DFT results

[r²SCAN+rVV10] OH-terminated α-cristobalite SiO2(101) with 4.9 single Si-OH groups per nm², loss peak (mostly the O-H stretch of hydrogen-bonded OH bonded to Si; the higher in wavenumber of 2 such) in the infrared difference spectrum (after less before, reacting groups only, field normal to the surface, 20 cm-1 line width) of the step Hf-O-H* + TiCl4 → Hf-O-TiCl3* + HCl (earlier: HfCl4 binds at O-H and loses Cl as HCl, then H2O replaces the grafted group's Cl with OH, releasing HCl (three times)), lateral cell size 1.6 nm² (remark: such values missed their lab check in r2SCAN+rVV10; the product may have lower forms): harmonic frequency ω = 3359 cm-1